Crystal; Space group; Case; Method; Calculated band gap Eg [eV]; observed
Ge3SSe2; Amm2, orthorhombic; -0.8% biaxial strain parallel to (001); rev-vdW-DF2; 0.00; -
Ba2NiPdSb2; P-6m2, hexagonal; -; r2SCAN; 0.00; -
8H-ZnS; P63mc; +1.2% biaxial strain in the (11-20) plane; HSE06; 3.18; unstrained ZnS (8H, P63mc): band gap 3.83 eV
ordered PtSe0.5S0.5; P4/mmm, tetragonal; -; HSE06; 0.00; -
Cu2IrNi; C2/m, monoclinic; -1% biaxial strain parallel to (100); HSE06; 0.00; -
pyrochlore Sc2Si2O7; Fd-3m; -; PBEsol; 3.81; -
ZnBi2O4; C2/m; -; HSE06; 2.90; -
Nb2W3; R-3m, rhombohedral; -; r2SCAN; 0.00; -
Nb8Pt; Fmmm; -; r2SCAN+SOC; 0.00; -
LaO2TeY; I4mm, tetragonal; -2.4% biaxial (001) strain at constant perpendicular cell length; r2SCANh; 2.54; -
Be8Ta3Ti; Fmmm, orthorhombic; -; r2SCAN; 0.00; -
C16H10ZnN4O2; P-1, triclinic; ε = +2.4% along [100], all other strain components zero; RS-DDH; 4.66; -
GaTi2Zn; P4/mmm, tetragonal; +2.4% biaxial strain parallel to (001); TM; 0.00; -
SnMg5Se4Te2; P3m1; -; PBEsol; 1.04; -
Al5NiTaTi; P4/mmm, tetragonal; -; PBEsol+DMFT; 0.00; -
As5B6Sb; Cm, monoclinic; +2% biaxial (001) strain at constant perpendicular cell length; SCAN+rVV10; 0.99; -
Co4P4Se3S; R3; on the lattice of Rh4P4Se3S; HSEsol; 1.57; -
Ag2Ca3Sn; P4/mmm, tetragonal; lattice parameters set to Ca3Ag2Ga values; PBEsol; 0.00; -
Cd4PbS3Se2; I4mm, tetragonal; -; r2SCAN; 0.00; -
Ag3BrI2; Imm2; -; HSEsol; 2.21; -
L12 Pd3Ti; Pm-3m, cubic; -; TPSS; 0.00; -
Al6Si5; R-3c; +1% uniaxial strain along [0001]; QSGW; 0.98; -
CdSSn; P3m1, trigonal; -1.2% biaxial strain parallel to (0001); HSE06; 0.00; -
Ta3VIr2; Fmm2; on the lattice of Ta3VCo2; HISS; 0.00; -